DFT results

Calculations on the (110) surface of zinc-blende CdTe in F-43m (18.4 Å film) with PET-MAD-S 1.6 (machine-learned potential) yield a surface energy γ of 0.29 J m⁻².

Calculations on N on the O site (site 2 of 3) in In2Si2O7 in C2/m (14.3% N-doped) with mBJ yield a net spin magnetic moment per cell of 1 Bohr magnetons and a maximum atom-resolved spin moment of 0.602 Bohr magnetons.

Calculations on InCu3O2 in R-3m with PBEsol yield a N(E) within ~0.2 eV of EF of 0.089 states/eV per atom.

Calculations on CoCu2 in Fm-3m with PBE yield a lattice parameter a of 5.534 Å, a crystal density of 7.290 g/cm^3, an average nearest-neighbor distance of 2.396 Å and a shortest interatomic distance d_min of 2.396 Å.